Simulation summary

With r2SCAN meta-GGA, we obtain for the (11-20) surface of CsReCl6 (R-3) (4.7 Å film) a largest on-site spin moment of 1.342 Bohr magnetons.
Calculations on VHfSi2O7 (C2, #5) with r2SCAN meta-GGA yield a largest on-site spin moment of 2.404 Bohr magnetons.
Calculations on IrLa6O12 (R-3, #148) with r2SCAN meta-GGA (remark: doubtful) yield a largest on-site spin moment of 1.400 Bohr magnetons.
Calculations on melilite-type CuSr2Si2O7 with TASK yield a largest on-site spin moment of 0.711 Bohr magnetons.
With HSE06 hybrid DFT, we obtain for the (1 1 0) facet of RuTaO4 (I41md, #109) (9.6 Å thick film) a largest on-site spin moment of 0.701 Bohr magnetons.
Calculations on the (1 0 0) facet of CuUBa2O6 (I4/m, #87) (5.7 Å thick film) with HSE06 hybrid DFT (remark: doubtful: the result may have an error that comes from the set-up or the analysis) yield a largest on-site spin moment of 0.634 Bohr magnetons.
Calculations on the (0 0 1) facet of vanadium(III) oxyfluoride (P41212, #92) (9.1 Å thick film) with r2SCAN+D3(BJ)-ATM yield a largest on-site spin moment of 1.746 Bohr magnetons.
Calculations on AgCuF6 (R-3) with HISS yield a largest on-site spin moment of 1.332 Bohr magnetons.